a-HfO₂ on a-In₃GaZn₂O₈, Hf atom (bonded to 7 O at 2.05 to 2.63 Å; 3.5 Å from the defect's centre; 2.4 Å into the amorphous HfO2 from the interface) at an O vacancy (charge +2; 0.4 Å into the amorphous HfO2 from the interface) in a stack / PBEsol ΔSCF on HSE06 geometries (remark: atoms' shifts narrowly missed their lab check; one small model of the interface; includes a wider rearrangement of the stack; atoms move off their sites; the frozen core made Hf's shifts 21% too large in test molecules) / core-level Hf 4f binding-energy shift (relative to the same atom without the defect): 0.43 eV / initial-state part of the Hf 4f shift (relative to the same atom without the defect): 0.47 eV / final-state (screening) part of the Hf 4f shift (relative to the same atom without the defect): -0.04 eV
HfZrO4 (Pc), F on O's site next to Sc on Hf's site, polar orthorhombic phase, Hf and Zr in alternate (001) planes, charge 0, on the O site with 2 Hf at 2.04 to 2.13 Å and 1 Zr at 2.17 Å, atom: Hf with 6 O at 2.02 to 2.23 Å and 1 F at 2.25 Å, 2.3 Å from the defect / PBEsol ΔSCF on r²SCAN geometries (remark: such values missed their lab check, which had only other elements; the frozen core may make Hf's shifts 10 to 20% too large) / core-level Hf 4f binding-energy shift (relative to the perfect crystal): 0.18 eV
A-La₂O₃, Hf substituting for La next to Zr substituting for La, charge 0, on the O site with 4 La at 2.37 to 2.45 Å, atom: Hf with 6 O at 2.08 to 2.17 Å, part of the defect / PBEsol ΔSCF on r²SCAN geometries (remark: such values missed their lab check, which had only other elements; the frozen core may make Hf's shifts 10 to 20% too large) / core-level Hf 4f binding-energy shift (relative to Hf on La's site at charge +1): -0.43 eV
monoclinic HfO2 (P21/c), Y on Hf's site next to a vacancy of O, charge -1, on the O site with 3 Hf at 2.04 to 2.14 Å, atom: Hf with 6 O at 2.05 to 2.36 Å, 2.0 Å from the defect / r²SCAN ΔSCF (remark: such values missed their lab check, which had only other elements; the frozen core may make Hf's shifts 10 to 20% too large) / core-level Hf 4f binding-energy shift (relative to the perfect crystal): -0.78 eV / initial-state part of the Hf 4f shift (relative to the perfect crystal): -0.34 eV / final-state (screening) part of the Hf 4f shift (relative to the perfect crystal): -0.44 eV
amorphous SiO₂ with an orthorhombic Hf₀.₅Zr₀.₅O₂(100) overlayer, Hf atom (bonded to 7 O at 2.02 to 2.50 Å and 1 Cl at 2.52 Å; bonded to the added Cl; 0.7 Å into the orthorhombic Hf0.5Zr0.5O2 from the interface) at an O vacancy with added Cl (charge +1; 0.6 Å into the orthorhombic Hf0.5Zr0.5O2 from the interface) in a stack / HSE06 ΔSCF (remark: atoms' shifts narrowly missed their lab check; one small model of the interface; the alloy is an ordered stand-in; the frozen core made Hf's shifts 21% too large in test molecules) / core-level Hf 4f binding-energy shift (relative to the same atom without the defect): 0.64 eV
amorphous HfO₂ sandwiched between Ti₃AlC(001) electrodes, Hf atom (bonded to 1 N at 2.04 Å and 5 O at 2.06 to 2.39 Å; bonded to the added N; 2.8 Å into the amorphous HfO2 from the electrode's outer plane) at N on O's site (1.6 Å into the amorphous HfO2 from the electrode's outer plane) in a stack / PBEsol ΔSCF on r²SCAN geometries (remark: atoms' shifts narrowly missed their lab check; one small model of the interface; the stack's own moments are left out; without the defect, a final state screened by an electron from the metal, up to 1 eV under the poorly screened one; the frozen core made Hf's shifts 21% too large in test molecules) / core-level Hf 4f binding-energy shift (relative to the same atom without the defect): -0.42 eV / initial-state part of the Hf 4f shift (relative to the same atom without the defect): -0.52 eV / final-state (screening) part of the Hf 4f shift (relative to the same atom without the defect): 0.10 eV
m-HfO₂(010) with TiN(001) top and bottom electrodes, Hf atom (bonded to 6 O at 2.14 to 2.48 Å and 1 Hf at 3.08 Å; 2.1 Å from the defect's centre; 3.1 Å into the monoclinic HfO2(010) from the electrode's outer plane) at an O vacancy (4.4 Å into the monoclinic HfO2(010) from the electrode's outer plane) in a stack / PBEsol ΔSCF on r²SCAN geometries (remark: atoms' shifts narrowly missed their lab check; one small model of the interface; the stack has a lower, rebuilt form; the frozen core made Hf's shifts 21% too large in test molecules) / core-level Hf 4f binding-energy shift (relative to the same atom without the defect): -0.47 eV / initial-state part of the Hf 4f shift (relative to the same atom without the defect): -0.26 eV / final-state (screening) part of the Hf 4f shift (relative to the same atom without the defect): -0.21 eV
a-HfO₂ on a-InGa₃Zn₂O₈, Hf atom (bonded to 6 O at 2.04 to 2.22 Å; 5.2 Å from the defect's centre; at the interface) at an O vacancy with added N (charge +4; spin moment 1 μB; at the interface) in a stack / HSE06 ΔSCF (remark: atoms' shifts narrowly missed their lab check; one small model of the interface; the mean of any spin-split line; includes a wider rearrangement of the stack; atoms move off their sites; the frozen core made Hf's shifts 21% too large in test molecules) / core-level Hf 4f binding-energy shift (relative to the mean line inside the amorphous HfO2 without the defect): 0.49 eV
zircon-type HfSiO₄, P substituting for Si next to H at an interstitial site, charge 0, atom: Hf with 8 O at 2.10 to 2.29 Å, 3.1 Å from the defect / HSE06 ΔSCF on r²SCAN geometries (remark: such values missed their lab check, which had only other elements; the frozen core may make Hf's shifts 10 to 20% too large) / core-level Hf 4f binding-energy shift (relative to the perfect crystal): -0.28 eV
amorphous HfO₂ film on a monolayer of WS₂, Hf atom (bonded to 6 O at 2.06 to 2.36 Å; 2.1 Å from the defect's centre; 5.4 Å into the amorphous HfO2 from the interface) at an O vacancy (charge 0; 6.2 Å into the amorphous HfO2 from the interface) in a stack / PBEsol ΔSCF on HSE06+D3(BJ) geometries (remark: atoms' shifts narrowly missed their lab check; one small model of the interface; the frozen core made Hf's shifts 21% too large in test molecules) / core-level Hf 4f binding-energy shift (relative to the same atom without the defect): -0.52 eV / initial-state part of the Hf 4f shift (relative to the same atom without the defect): -0.04 eV / final-state (screening) part of the Hf 4f shift (relative to the same atom without the defect): -0.48 eV
HfO₂/SiO₂ on s-Si₀.₇₅Ge₀.₂₅(001) (pseudomorphic to Si), Hf atom (bonded to 8 O at 2.08 to 2.46 Å; 2.1 Å into the amorphous HfO2 from the SiO2/HfO2 interface nearest the channel's upper face) in a stack / r²SCAN ΔSCF on HSE06 geometries (remark: atoms' shifts narrowly missed their lab check; one small model of the interface; the alloy is an ordered stand-in; a final state kept from drawing electrons into an empty level; the frozen core made Hf's shifts 21% too large in test molecules) / core-level Hf 4f binding-energy shift (relative to the mean line inside the amorphous HfO2): 0.35 eV
amorphous HfO₂ film on a monolayer of WSe₂, Hf atom (bonded to 6 O at 2.01 to 2.18 Å; 2.2 Å from the defect's centre; 6.0 Å into the amorphous HfO2 from the interface) at an O vacancy (charge +2; 6.4 Å into the amorphous HfO2 from the interface) in a stack / r²SCAN ΔSCF on HSE06+D3(BJ) geometries (remark: atoms' shifts narrowly missed their lab check; one small model of the interface; includes a wider rearrangement of the stack; an unsure alignment; atoms move off their sites; the defect has rebonded away from its first site; the frozen core made Hf's shifts 21% too large in test molecules) / core-level Hf 4f binding-energy shift (relative to the same atom without the defect): 0.39 eV
Hf₀.₅Zr₀.₅O₂/SiO₂ on a (001)-oriented silicon substrate, Hf atom (bonded to 1 H at 2.00 Å and 6 O at 2.06 to 2.28 Å; bonded to the added H; 4.8 Å into the amorphous Hf0.5Zr0.5O2 from the SiO2/Hf0.5Zr0.5O2 interface nearest the channel's upper face) at interstitial H (charge -1; 4.4 Å into the amorphous Hf0.5Zr0.5O2 from the SiO2/Hf0.5Zr0.5O2 interface nearest the channel's lower face) in a stack / r²SCAN ΔSCF on HSE06 geometries (remark: atoms' shifts narrowly missed their lab check; one small model of the interface; includes a wider rearrangement of the stack; without the defect, a final state kept from drawing electrons into an empty level; a final state kept from drawing electrons into an empty level; the frozen core made Hf's shifts 21% too large in test molecules; not converged with the cell's size) / core-level Hf 4f binding-energy shift (relative to the same atom without the defect): -0.45 eV
HfO2/SiO2 on Si(110), Hf atom (bonded to 6 O at 1.96 to 2.15 Å; 5.2 Å from the defect's centre; 1.3 Å into the amorphous HfO2 from the SiO2/HfO2 interface nearest the channel's lower face) at interstitial H (charge +1; 0.2 Å into the amorphous SiO2 from the SiO2/HfO2 interface nearest the channel's lower face) in a stack / PBEsol ΔSCF on HSE06 geometries (remark: atoms' shifts narrowly missed their lab check; one small model of the interface; a final state kept from drawing electrons into an empty level; the frozen core made Hf's shifts 21% too large in test molecules) / core-level Hf 4f binding-energy shift (relative to the mean line inside the amorphous HfO2 without the defect): 0.07 eV / initial-state part of the Hf 4f shift (relative to the mean line inside the amorphous HfO2 without the defect): -0.05 eV / final-state (screening) part of the Hf 4f shift (relative to the mean line inside the amorphous HfO2 without the defect): 0.12 eV
a-HfO₂ on a-Al₂O₃, Hf atom (bonded to 6 O at 1.99 to 2.22 Å; 2.4 Å from the defect's centre; 1.7 Å into the amorphous HfO2 from the interface) at an O vacancy (charge +2; 0.1 Å into the amorphous Al2O3 from the interface) in a stack / PBEsol ΔSCF on HSE06 geometries (remark: atoms' shifts narrowly missed their lab check; one small model of the interface; includes a wider rearrangement of the stack; atoms move off their sites; a lower structure may be missing; the frozen core made Hf's shifts 21% too large in test molecules) / core-level Hf 4f binding-energy shift (relative to the same atom without the defect): 0.32 eV / initial-state part of the Hf 4f shift (relative to the same atom without the defect): 0.32 eV / final-state (screening) part of the Hf 4f shift (relative to the same atom without the defect): 0.00 eV
HfO2 on Si(001), Hf atom (bonded to 5 O at 2.01 to 2.17 Å and 1 Hf at 3.46 Å; 2.0 Å from the defect's centre; 6.7 Å into the amorphous HfO2 from the interface) at an O vacancy (charge 0; 6.6 Å into the amorphous HfO2 from the interface) in a stack / PBEsol ΔSCF on HSE06 geometries (remark: atoms' shifts narrowly missed their lab check; one small model of the interface; a final state kept from drawing electrons into an empty level; the frozen core made Hf's shifts 21% too large in test molecules) / core-level Hf 4f binding-energy shift (relative to the mean line inside the amorphous HfO2 without the defect): -0.35 eV / initial-state part of the Hf 4f shift (relative to the mean line inside the amorphous HfO2 without the defect): -0.11 eV / final-state (screening) part of the Hf 4f shift (relative to the mean line inside the amorphous HfO2 without the defect): -0.24 eV
amorphous HfO2 on monolayer MoS2, Hf atom (bonded to 6 O at 1.95 to 2.69 Å; 2.5 Å from the defect's centre; 2.5 Å into the amorphous HfO2 from the interface) at an O vacancy (charge +2; 1.1 Å into the amorphous HfO2 from the interface) in a stack / r²SCAN ΔSCF on HSE06+D3(BJ) geometries (remark: atoms' shifts narrowly missed their lab check; one small model of the interface; the defect has rebonded away from its first site; the frozen core made Hf's shifts 21% too large in test molecules) / core-level Hf 4f binding-energy shift (relative to the same atom without the defect): 0.89 eV
m-HfO₂(010) between two Mo(110) contacts (5.6 extra O/nm²), Hf atom (bonded to 6 O at 2.05 to 2.26 Å and 1 N at 2.09 Å; bonded to the added N; 3.2 Å into the monoclinic HfO2(010) from the electrode's outer plane) at N on O's site (1.7 Å into the monoclinic HfO2(010) from the electrode's outer plane) in a stack / PBEsol ΔSCF on r²SCAN geometries (remark: atoms' shifts narrowly missed their lab check; one small model of the interface; the frozen core made Hf's shifts 21% too large in test molecules) / core-level Hf 4f binding-energy shift (relative to the same atom without the defect): -0.32 eV / initial-state part of the Hf 4f shift (relative to the same atom without the defect): -0.20 eV / final-state (screening) part of the Hf 4f shift (relative to the same atom without the defect): -0.12 eV
cubic Y2O3 (Ia-3), Hf on Y's site next to interstitial O, charge -1, on the Y site with 6 O at 2.25 to 2.33 Å, atom: Hf with 7 O at 2.06 to 2.45 Å, part of the defect / HSE06 ΔSCF on r²SCAN geometries (remark: such values missed their lab check, which had only other elements; the frozen core may make Hf's shifts 10 to 20% too large) / core-level Hf 4f binding-energy shift (relative to Hf on Y's site at charge +1): -0.62 eV
α-Al₂O₃, Hf substituting for Al next to Zn substituting for Al, charge 0, atom: Hf with 6 O at 2.02 to 2.05 Å, part of the defect / r²SCAN ΔSCF (remark: such values missed their lab check, which had only other elements; the frozen core may make Hf's shifts 10 to 20% too large) / core-level Hf 4f binding-energy shift (relative to Hf on Al's site at charge +1): -0.74 eV / initial-state part of the Hf 4f shift (relative to Hf on Al's site at charge +1): -0.75 eV / final-state (screening) part of the Hf 4f shift (relative to Hf on Al's site at charge +1): 0.01 eV
β-Si3N4 (P63/m), Hf on Si's site next to Hf on Si's site, charge 0, atom: Hf with 5 N at 1.98 to 2.87 Å, part of the defect / HSE06 ΔSCF on r²SCAN geometries (remark: such values missed their lab check, which had only other elements; the frozen core may make Hf's shifts 10 to 20% too large) / core-level Hf 4f binding-energy shift (relative to Hf on Si's site at charge 0): -0.04 eV
amorphous HfO2 on amorphous In2O3, Hf atom (bonded to 6 O at 2.01 to 2.60 Å; 2.4 Å from the defect's centre; 0.6 Å into the amorphous HfO2 from the interface) at an O vacancy (charge +2; at the interface) in a stack / HSE06 ΔSCF (remark: atoms' shifts narrowly missed their lab check; one small model of the interface; includes a wider rearrangement of the stack; the frozen core made Hf's shifts 21% too large in test molecules) / core-level Hf 4f binding-energy shift (relative to the same atom without the defect): 0.49 eV
a-HfO₂ on a-InGaZnO₄, Hf atom (bonded to 8 O at 1.99 to 2.49 Å; 2.0 Å from the defect's centre; 5.3 Å into the amorphous HfO2 from the interface) at an O vacancy (charge +2; 3.7 Å into the amorphous HfO2 from the interface) in a stack / HSE06 ΔSCF (remark: atoms' shifts narrowly missed their lab check; one small model of the interface; includes a wider rearrangement of the stack; the frozen core made Hf's shifts 21% too large in test molecules) / core-level Hf 4f binding-energy shift (relative to the mean line inside the amorphous HfO2 without the defect): 0.47 eV